First-principles data

Formula  Space group  System  Theory  Remark  Result
InGa2AlO6  Cm  -  GGA-PBE  -  lattice parameter a 12.71 Å; b 3.147 Å; lattice parameter c 5.939 Å; volumetric mass density 5.399 g cm⁻³; mean distance to the closest neighbouring atom 1.875 Å; cell angle beta (conventional cell) 102.4 deg
CsRbSnF6  P3m1  biaxial ε∥ = +2%, (10-10) plane  GGA-PBEsol  doubtful  direction-averaged hole mass mh (harmonic mean) 6.155 mₑ